{"formula": "C6H15N3O7", "sg": "C2/c", "xc": "r²SCAN + spin-orbit coupling", "valence-band spin splitting [meV]": 0.00, "spin-splitting parameter α of the valence band [eV Å]": 0.00, "SOC-induced conduction-band spin splitting [meV]": 0.00, "conduction-band spin-splitting coefficient α [eV Å]": 0.00}
{"formula": "ThNI", "sg": "P4/nmm", "xc": "r²SCAN + spin-orbit coupling", "valence-band spin splitting [meV]": 0.00, "spin-splitting parameter α of the valence band [eV Å]": 0.00, "SOC-induced conduction-band spin splitting [meV]": 0.00, "conduction-band spin-splitting coefficient α [eV Å]": 0.00}
{"formula": "orthorhombic perovskite KNbO3", "xc": "r²SCAN + spin-orbit coupling", "valence-band spin splitting [meV]": 0.00, "SOC-induced conduction-band spin splitting [meV]": 0.00}
{"formula": "C25H20Cl4O8S4Si", "sg": "I-4", "xc": "r²SCAN + spin-orbit coupling", "valence-band spin splitting [meV]": 1, "SOC-induced conduction-band spin splitting [meV]": 0.00}
{"formula": "In4IBr3", "sg": "Cmmm", "xc": "r²SCAN + spin-orbit coupling", "valence-band spin splitting [meV]": 0.00, "spin-splitting parameter α of the valence band [eV Å]": 0.00, "SOC-induced conduction-band spin splitting [meV]": 0.00, "conduction-band spin-splitting coefficient α [eV Å]": 0.00}
{"formula": "FrAuS", "sg": "Cmcm", "xc": "r²SCAN + spin-orbit coupling", "valence-band spin splitting [meV]": 0.00, "spin-splitting parameter α of the valence band [eV Å]": 0.00, "SOC-induced conduction-band spin splitting [meV]": 0.00, "conduction-band spin-splitting coefficient α [eV Å]": 0.00}
{"formula": "TlZnGaO4", "sg": "R3m", "xc": "r²SCAN + spin-orbit coupling", "valence-band spin splitting [meV]": 0.00, "SOC-induced conduction-band spin splitting [meV]": 0.00}
{"formula": "CdTc2O8", "sg": "P-3m1", "xc": "r²SCAN + spin-orbit coupling", "valence-band spin splitting [meV]": 0.00, "spin-splitting parameter α of the valence band [eV Å]": 0.00, "SOC-induced conduction-band spin splitting [meV]": 0.00, "conduction-band spin-splitting coefficient α [eV Å]": 0.00}
{"formula": "Ac2SeO6", "sg": "Fm-3m", "xc": "r²SCAN + spin-orbit coupling", "valence-band spin splitting [meV]": 0.00, "spin-splitting parameter α of the valence band [eV Å]": 0.00, "SOC-induced conduction-band spin splitting [meV]": 0.00, "conduction-band spin-splitting coefficient α [eV Å]": 0.00}
{"formula": "Ba4SnF10", "sg": "I4/m", "xc": "r²SCAN + spin-orbit coupling", "valence-band spin splitting [meV]": 0.00, "spin-splitting parameter α of the valence band [eV Å]": 0.00, "SOC-induced conduction-band spin splitting [meV]": 0.00, "conduction-band spin-splitting coefficient α [eV Å]": 0.00}
{"formula": "C15H20N2O", "sg": "Cc", "xc": "r²SCAN + spin-orbit coupling", "valence-band spin splitting [meV]": 0.00, "SOC-induced conduction-band spin splitting [meV]": 0.00}
{"formula": "calciborite (CaB2O4)", "sg": "Pccn", "xc": "r²SCAN + spin-orbit coupling", "valence-band spin splitting [meV]": 0.00, "spin-splitting parameter α of the valence band [eV Å]": 0.00, "SOC-induced conduction-band spin splitting [meV]": 0.00, "conduction-band spin-splitting coefficient α [eV Å]": 0.00}